Crystal & Space group & System & Functional & Remark & Energy of formation for net charge +4 with the electron chemical potential at the VBM [eV] & Energy of formation for net charge +3 with the electron chemical potential at the VBM [eV] & Energy of formation for net charge +2 with the electron chemical potential at the VBM [eV] & Energy of formation for net charge -3 with the electron chemical potential at the VBM [eV] & Energy of formation for net charge -4 with the electron chemical potential at the VBM [eV] & Energy of defect formation with the Fermi level at the gap centre [eV] \\
\hline
Si2ON2 & Cmc21 & interstitial Ta, in the growth that favours it most, with chemical potentials relative to the elements of -0.77 eV for Ta & r²SCAN with HSE06 band edges & a lower state may be missing; an unsure finite-size correction; not checked against measurements & -1.85 & -1.58 & 0.47 & 23.46 & 30.67 & 7.09 \\